| Formula | Symmetry | Case | Theory | Remark | Result | observed |
|---|---|---|---|---|---|---|
| CoAs2O6 | P-31m | - | r²SCAN+U | - | MFP above which phonons contribute half of κL at 300 K from the Boltzmann transport equation with r²SCAN+U 49.7 nm; Γ_4ph/Γ_total of heat-carrying phonons at 300 K (r2SCAN+U, BTE) 4.3 %; enhancement of lattice thermal conductivity by isotopic purification at 300 K (r2SCAN+U) 0.12 % | - |
| lead zirconium titanium oxide Pb2ZrTiO6 | I4mm | - | HSE | - | theoretical Eg 3.4 eV | - |
| Mn2Ti Laves phase | - | - | r²SCAN+DMFT at 600 K with a fixed double counting, paramagnetic, with an assumed rate for phonons | with mostly assumed scattering | DMFT resistivity at 600 K 83 μΩ-cm; paramagnetic-state thermoelectric power at 600 K from dynamical mean-field theory 0.0 uV/K | - |
| lithium niobium fluoride LiNbF6 | R-3 | - | r²SCAN-L | - | volume coefficient of the ¹⁹F magnetic shielding 0.11 ppm per %; maximum ¹⁹F shielding span 388 ppm | - |
| TiCuSiAs | P4/nmm | (102) surface | r²SCAN | - | work function φ 4.4 eV | - |
| In2TiO5 | Pnma | - | r²SCAN, of the electrons alone, at long wavelengths | - | optical anisotropy Δn 0.127; index of refraction 2.229 | - |
| InGeSe | R-3m | - | HSE | - | smallest HSE06 direct gap between the first and second conduction bands near the band edge (up to 5 eV) 0.81 eV | - |
| Cd6GeO8 | Fm-3m | - | Boltzmann equation in r²SCAN | - | off-diagonal share of the lattice thermal conductivity at 300 K from r2SCAN Boltzmann transport 7.94 %; κph anisotropy ratio (max/min, 300 K, r2SCAN-BTE) 1.00; minimum over directions of the r2SCAN lattice thermal conductivity (LTC) at 300 K 4.98 W/(m·K); mean relative phonon linewidth at 300 K (BTE, r2SCAN) 3.72 %; κl,avg (300 K, phonon BTE, r2SCAN) 4.98 W/(m·K) | - |
| GaCdSbTe | R3m | - | r²SCAN+rVV10 | - | shear modulus G 23 GPa; Young's modulus E 59 GPa | - |
| potassium barium bismuth oxide KBaBi2O6 | I-42m | - | r²SCAN | - | mass per unit volume 7.36 g/cm3; energy relative to competing phases -3 meV/atom; cohesive energy Ec 4.08 eV atom⁻¹; density of states at the Fermi energy 0.07 per eV per atom | - |
| Ba5Sb3O | I4/mcm | - | r²SCAN | - | formation enthalpy -1.7 eV atom⁻¹ | - |
| SnCu2Se2S | Cmc21 | (010) face | r²SCAN | - | work function φ 5.1 eV | - |
| scandium sulfide Sc5S6 | C2/m | - | r²SCAN, harmonic | - | min. optical phonon freq. at Γ (DFT-r2SCAN, neg. if imag.) 157 cm-1; largest vibrational wavenumber at the Brillouin-zone centre (r2SCAN, LO shift omitted) 341 cm-1; min. cell-doubling phonon freq. (r2SCAN, imaginary as negative) 93 cm-1; frequency of the leading phonon instability in r²SCAN (negative, 0 if no mode is unstable) 0 cm-1; ω_max (r2SCAN) 341 cm-1; first moment of the normalized r2SCAN phonon density of states 233 cm-1 | - |
| W2AlSi3 | P4mm | - | GGA-PBEsol | - | phonon contribution to the resistivity at T = 300 K along the best-conducting axis 17.41 μΩ-cm; resistivity anisotropy ρ_max/ρ_min 3.30; phonon-limited electrical resistivity at 77 K from the Ziman formula 2.51 μΩ-cm; relative temperature coefficient of the electron-phonon resistivity, d(ln ρ)/dT, at 300 K 0.399 % per K; Drude transport lifetime τtr at T = 300 K 17.9 fs; PBEsol plasma energy 3.47 eV | - |
| MnNi4 | I4/m | - | r²SCAN | - | maximum local moment m_max 3.56 μB; magnetic polarization J 1.36 T; absolute DOS spin polarization at EF 58 %; lowest energy among non-FM spin configurations, referenced to FM 57 meV per magnetic atom | Ni0.8Mn0.2 (alloy): ordered moment 0.98 μB (for Mn, 96 K, in 20 kOe field, neutron diffuse scattering), saturation moment per atom 0.43 μB (96 K, at elevated temperature, not extrapolated to 0 K, magnetization) |
| Sb2SiO5 | Cmc21 | - | HSE | - | formation enthalpy -1.8 eV atom⁻¹ | - |
| lithium cobalt gallium oxide Li3Co2GaO6 | C2/m | - | r²SCAN+U | - | total magnetic moment per atom 0.0 Bohr magnetons per atom | - |
| potassium magnesium telluride K2MgTe2 | Ibam | bands: hse06, direction: fastest, kelvin: 300, field: 100, length: 50, height: 0.22 | ensemble Monte Carlo (on r²SCAN's valleys corrected by HSE06, with an input set by hand) | with an input chosen by hand | average electron transit velocity for the first 50 nm traveled in a 100 kV/cm field 0.83 10⁷ cm/s; longitudinal electron mobility (∥ E, Monte Carlo) 120 cm² V⁻¹ s⁻¹ | - |
| BaTiOF4 | Pbcm | - | r²SCAN | - | shear modulus G 28 GPa; Young's modulus E 74 GPa | - |
| Ra3Si6O9N4 | P3 | - | Meep, on r²SCAN with the gap of HSE06 | - | flat-lens zone efficiency η under 365 nm illumination 36 % | - |
| Ni3RhGa4 | P4/mmm | (110) surface, no spin | r²SCAN | - | surface energy per unit area 1.2 J/m^2 | - |
| TlCuSe2 | I-42d | - | r²SCAN+rVV10 | - | highest Drude plasma frequency along any direction 0.28 eV | - |
| ZrTi2Ga4 intermetallic | I4/mmm | temperature: 300 | self-consistent phonons (a learned potential corrected by r²SCAN, on DFT's structure as the potential relaxed it when warm) | - | lowest static phonon frequency in the supercell at 300 K (SCPH, r2SCAN-corrected potential) 66 cm-1; static frequency of the softest cell-doubling mode at 300 K (SCPH, r2SCAN-corrected potential) 71 cm-1; static SCPH frequency of the lowest zone-center optical mode at 300 K using an r2SCAN-corrected MLIP 87 cm-1; anharmonicity measure σ including zero-point motion at 300 K from SCPH with an r2SCAN-corrected potential 0.17; mean atomic volume at 300 K by SCPH with an r²SCAN-corrected machine-learned force field 16.71 Å^3/atom; vibrational free energy at 300 K from SCPH with an r2SCAN-corrected potential -15.4 meV/atom | - |
| Sb2AsSe2 | C2/m | - | r²SCAN+D4 | - | a-axis lattice thermal conductivity at 300 K (r2SCAN, phonon BTE) 0.74 W/(m·K); BTE-calculated b-direction phonon thermal conductivity κph at 300 K in r2SCAN 3.51 W/(m·K); phonon thermal conductivity along the c axis at 300 K from r2SCAN Boltzmann transport calculations 0.98 W/(m·K); 4-phonon to total scattering rate ratio for heat-carrying modes (phonon BTE, r2SCAN, 300 K) 14.7 %; thermal-conductivity-weighted median phonon mean free path at 300 K from r2SCAN BTE calculations 20.8 nm; isotopically pure average lattice thermal conductivity at 300 K (r2SCAN, BTE) 1.80 W/(m·K) | - |